Computed values

When GeTaN₃ in C2/m is calculated with r²SCAN, the atomic volume is 13 A^3/atom. We ran r²SCAN+U linear response, Monte Carlo on RbAgFeF6 in Cccm (transition: Néel) and found that its linear-response Néel temperature TN is 285 K.